Calculated properties

Ag₃Cs₃Sb₂ (space group R3̄m, No. 166) was studied in DFT-r2SCAN, where its reciprocal of the direction-averaged inverse hole effective mass equals 0.752 m0.
Within DFT-r2SCAN, CuInMgS₄Zn (space group I4̄, No. 82) is found to have a reciprocal of the direction-averaged inverse hole effective mass of 0.620 m0, a maximum zone-centre phonon frequency ω_max of the modelled cell of 352.8 cm-1 and a formation energy referenced to the I4̄2m phases of Mg₂CuInS₄ and Zn₂CuInS₄ of 1.206 meV/atom.
As₄Ga₃In₂P (space group I4̄m2, No. 119) was studied in DFT-r2SCAN, where its reciprocal of the direction-averaged inverse hole effective mass equals 0.106 m0.
Within DFT-r2SCAN, CdPb₅Se₆ (space group C2/m, No. 12) is found to have a reciprocal of the direction-averaged inverse hole effective mass of 0.467 m0.
Within DFT-PBEsol, KMgBN2 (space group I-4m2) (remark: doubtful) is found to have a reciprocal of the direction-averaged inverse hole effective mass of 3.219 m0.
Within DFT-r2SCAN, Br₂Cl₄Cs₂S (space group I4/mmm, No. 139) is found to have a reciprocal of the direction-averaged inverse hole effective mass of 1.995 m0.
Within DFT-PBEsol, CsI₂In (space group C2/c, No. 15) is found to have a reciprocal of the direction-averaged inverse hole effective mass of 0.683 m0, a Voigt–Reuss–Hill shear modulus of 2.62 GPa, an E_Hill of 7.10 GPa, a Poisson's ratio (Hill) of 0.356 and a polycrystalline longitudinal elastic wave velocity vl of 1.655 km/s.
AgAl₂CuO₄ (space group P6̄m2, No. 187) was studied in PBEsol+U+D3, where its reciprocal of the direction-averaged inverse hole effective mass equals 3.550 m0.
BeCd₆S₇ (space group R3m, No. 160) was studied in DFT-r2SCAN, where its reciprocal of the direction-averaged inverse hole effective mass equals 0.486 m0, its Voigt–Reuss–Hill shear modulus equals 12.02 GPa, its E_Hill equals 33.88 GPa, its elastic stiffness c11 equals 73.53 GPa and its elastic stiffness c12 equals 58.90 GPa.
Within DFT-r2SCAN, KMg₄Sb₃ (space group P4/mmm, No. 123) is found to have a reciprocal of the direction-averaged inverse hole effective mass of 0.492 m0.
Within PBEsol+D3, Be₂CuInS₄ (space group I4̄2m, No. 121) is found to have a reciprocal of the direction-averaged inverse hole effective mass of 0.516 m0.
Within r²SCAN+D3(BJ), ordered In₀.₂₅Al₀.₇₅S (space group P6₃mc, No. 186) is found to have a reciprocal of the direction-averaged inverse hole effective mass of 0.699 m0.
Within DFT-r2SCAN, ScInN2 (space group I41/amd) is found to have a reciprocal of the direction-averaged inverse hole effective mass of 0.557 m0, a Voigt–Reuss–Hill shear modulus of 120.6 GPa, an E_Hill of 300.5 GPa, an elastic stiffness c11 of 316.4 GPa and an elastic stiffness c12 of 128.2 GPa.
Within DFT-r2SCAN, AgTe₂Y (space group C2/m, No. 12) is found to have a reciprocal of the direction-averaged inverse hole effective mass of 0.256 m0.
As₂BaLiSc (space group I4̄m2, No. 119) was studied in DFT-r2SCAN, where its reciprocal of the direction-averaged inverse hole effective mass equals 0.628 m0.
HfNO₂Y (space group I2₁2₁2₁, No. 24) was studied in DFT-r2SCAN, where its reciprocal of the direction-averaged inverse hole effective mass equals 1.027 m0.
BaBi₂O₆Pd (space group R3, No. 146) was studied in DFT-r2SCAN (remark: doubtful: two programs disagree under PBEsol), where its reciprocal of the direction-averaged inverse hole effective mass equals 1.769 m0.
LaSe₂Tl (space group P6₃/mmc, No. 194) was studied in MN15-L, where its reciprocal of the direction-averaged inverse hole effective mass equals 0.386 m0.
Cd₃MgO₈Pb₂ (space group R3̄m, No. 166) was studied in TASK (remark: doubtful), where its reciprocal of the direction-averaged inverse hole effective mass equals 2.259 m0.
C₆Li₂N₆RuZn (space group Fm3̄m, No. 225) was studied in DFT-PBEsol, where its reciprocal of the direction-averaged inverse hole effective mass equals 1.718 m0.
Lu₃Ni₄Sb₄Y (space group P4̄3m, No. 215) was studied in DFT-r2SCAN, where its reciprocal of the direction-averaged inverse hole effective mass equals 0.214 m0, its maximum zone-centre phonon frequency ω_max of the modelled cell equals 215.2 cm-1 and its formation energy referenced to the F4̄3m phases of YNiSb and LuNiSb equals 2.510 meV/atom.
Within DFT (LDA), Al2SSe2 (space group Imm2) is found to have a reciprocal of the direction-averaged inverse hole effective mass of 1.111 m0.
NaGeP (space group R3m) was studied in DFT-PBEsol, where its reciprocal of the direction-averaged inverse hole effective mass equals 0.438 m0, its Voigt–Reuss–Hill shear modulus equals 27.50 GPa, its E_Hill equals 67.92 GPa, its elastic stiffness c11 equals 110.5 GPa and its elastic stiffness c12 equals 23.34 GPa.
Within DFT-PBEsol, AlAs₂In₄P₃ (space group R3m, No. 160) is found to have a reciprocal of the direction-averaged inverse hole effective mass of 0.087 m0, a Voigt–Reuss–Hill shear modulus of 31.52 GPa, an E_Hill of 81.41 GPa, an elastic stiffness c11 of 113.2 GPa and an elastic stiffness c12 of 43.78 GPa.